Formula & System & Method & Remark & Result \\
\hline
amorphous gallium zinc oxide with an atomic Ga:Zn ratio of 1:1 & Ga atom (bonded to 5 O; 3.69 Å from the defect) at an O vacancy (charge 0; the missing O was bonded to 2 Ga and 1 Zn; nearest metals Zn at 1.5 Å, Ga at 1.6 Å, Ga at 2.5 Å, Zn at 3.0 Å and Ga at 3.3 Å) & r2SCAN & not checked against measurements; a learned potential made the glass; with the core hole its sign may differ & initial-state ΔBE(Ga 1s) vs. the Ga mean in the defect-free film 0.34 eV; Ga 1s binding energy shift in the initial-state approximation, relative to the same atom without the defect 0.18 eV \\
clean GaAs(110) & band of the rock of CH3 bonded to Si (mixed with the antisymmetric Si-C stretch of CH3 bonded to Si; the 2nd highest in wavenumber of 3 such; 2 modes per cell) at the reacting site after the step SiMe3(NMe2) → SiMe3* + NMe2*, computational cell 1.4 nm² in area & rev-vdW-DF2 & not checked against measurements; the product may have lower forms & I$_{IR}$ per cell (E ⊥ surface) 1.3 km/mol \\
rhombohedral MoS$_2$ & $\mathrm{Rh_{Mo}}$ center, chemical potentials referenced to the elemental phases & r²SCAN+rVV10 with HSE06 band edges & not checked against measurements & E$_{form}$ (E$_F$ at midgap) 4.07 eV; stable charge state q at midgap E$_F$ 0.00 e \\
fluorinated α-Al2O3(0001), with 5.1 terminal F and 5.1 bridging F per nm² & recoil ejection of AlF2 from the surface, kick along the outward normal to the group AlF2 as a whole with ligands that it shared with its neighbours, which has 2 Al-O and 2 F-Al bonds to the surface and whose Al lies 1.61 Å below the highest atom, 1.37 nm² cell at 0 K, one trajectory after a recoil of 14.82 eV & r²SCAN molecular dynamics & - & normal kinetic energy of AlF$_2$ at 91.7 fs 1.85 eV \\